DFT results

Formula  System  Method  Remark  Core-level Cl 2p3/2 binding energy (from the vacuum level of the adsorbate-free surface, calibrated to one measured line) [eV]
amorphous HfO2 with 6.7 OH groups/nm²  Cl atom (in Cl5W; bonded to W; Cl-W 2.34 Å) of reacted WCl6 (split into Cl5W (on Hf and O) and Cl (on Hf)), θ = 0.84 nm⁻²  PBEsol ΔSCF on r²SCAN+rVV10 geometries  its lab check passed, but had no case like this; one small patch, and a learned potential made the glass; other products may be lower; less sure, as electrons probably drifted into a level that the hole pulls down  203.31